First-principles data

When the reaction Ru(EtCp)(dmpd)* → Ru(cyclo[C(CHCH3)CHCHCHCH])(dmpd)* + H* on Ru(0001) precovered with 7.5 O per nm² (1.59 nm² cell, dmpd: 2,4-dimethylpentadienyl) is calculated with rev-vdW-DF2 (remark: this method missed its lab check on clean surfaces' barriers; the barrier may be too high, as the path starts above the reactants' lowest state), the activation energy (E_a) relative to the adsorbed reactant state is 0.86 eV and the difference in gas-referenced transition-state energy between the covered and clean surfaces (covered − clean) is 0.58 eV.
We ran optB88-vdW//rev-vdW-DF2 on the surface reaction CHC_ads → CH_ads + C_ads over Mo(321) (remark: the same calculation in rev-vdW-DF2 missed its lab check) and found that its activation energy (E_a) relative to the adsorbed reactant state is 1.34 eV.